| Crystal | Symmetry | Functional | Shortest bond length from V to its first coordination sphere [Å] | Distance from vanadium to the furthest atom in its first coordination sphere [Å] |
|---|---|---|---|---|
| Nb₃VTa₂C₆ | No. 12 | DFT (r2SCAN) | 2.178 | 2.200 |
| VPtSe4 | C2/m | PBE+D3(BJ) | 2.506 | 2.509 |
| MoVTaSi₆ | No. 3 | DFT-PBE | 2.518 | 2.781 |
| TaVO5 | P21/m | DFT-PBE | 1.604 | 2.014 |
| Sn₂Mn₃V₃ | No. 6 | DFT-PBEsol | 2.260 | 3.100 |
| W₃V₂ | No. 12 | DFT-PBEsol | 2.589 | 3.089 |
| VTiO₄ | No. 7 | DFT-PBE | 1.839 | 2.039 |
| Sc2TaVAl2As2 | Pm | DFT-PBEsol | 2.615 | 2.895 |